DFT results

According to rev-vdW-DF2, TaMoS2Te2 (P-6m2) (+1.6% uniaxial strain along [0001]) has a mean transverse strain of -0.107 %. At the DFT-PBEsol level, TiMo3Al2C2 (P3m1) (+2% uniaxial strain along [0001]) shows an energy relative to the unstrained cell of 4.292 meV/atom and a uniaxial stress, positive in tension of 5.231 GPa. According to PBEsol+D3(BJ), CuTe2I (P21/c) (+6.75% shear strain between [001] and [010]) (remark: doubtful) has an electron effective mass of 0.56 electron masses. According to PET-OMat-S (machine-learned potential), FeVO4 (Cmmm) has a shear modulus (Hill average) of 88.18 GPa and a Young's modulus (Hill average) of 225.4 GPa. According to RPBE, Co4Ni4Ge3Si5 (Pm) has a density of states within about 0.4 eV of the Fermi level of 0.383 states/eV per atom. According to DFT-r2SCAN, Cs2YAgF6 (Fm-3m) (+4.5% biaxial strain in the (110) plane) has a static dielectric constant of 13.6. At the DFT-PBE level, TaZn2 (P63/mmc) (-1% biaxial strain in the (0001) plane) shows a strain normal to the (0001) plane of 0.694 %. According to DFT-PBEsol, ordered Sc0.6In0.4N (C2/m) (-0.5% uniaxial strain along [001]) (remark: doubtful: the differences between the cells may be largely numerical noise or rounding) has a hole mass (harmonic mean over directions) of 0.523 m_e. According to SevenNet-0 (machine-learned potential), Fe3Co2Ni (P-3m1) has a formation energy of -0.03 eV per atom. According to PET-MAD-S 1.6 (machine-learned potential), Sn3Ge3N8 (R3) has an elastic constant C44 of 61.09 GPa, a Poisson's ratio (Hill average) of 0.305, a Vickers hardness (empirical estimate) of 10.16 GPa, a longitudinal speed of sound in a polycrystal of 6.230 km/s, a transverse speed of sound in a polycrystal of 3.303 km/s and an elastic Debye temperature of 465.2 K. At the AM05 level, Ta2Nb2CN3 (P-6m2) (remark: doubtful: it includes the strain energy of another functional's geometry) shows a formation energy of -0.91 eV per atom. At the SevenNet-l3i5 (machine-learned potential) level, ordered Mg2Ge0.5Si0.5O4 (P3m1) shows a lowest optical phonon at the zone centre (negative if imaginary) of 131.6 cm⁻¹. According to DFT-PBEsol, Ni2GeSi (Pmc21) (+1% biaxial strain in the (010) plane, other dimensions held) has a density of states within about 0.2 eV of the Fermi level of 0.277 states/eV per atom, an energy relative to the unstrained cell of 3.286 meV/atom and a mean in-plane stress, positive in tension of 4.107 GPa. At the CHGNet 0.3.0 (machine-learned potential) level, Cr2O3S3 (Cmmm) shows a lowest optical phonon at the zone centre (negative if imaginary) of -320.0 cm⁻¹. According to DFT-PBE, YCoSi (Pnma) has a largest spin moment on one atom of 0.000 μB. According to PET-OMat-S (machine-learned potential), ordered In0.8Al0.2Sb (R3m) has a bulk modulus of 41 GPa.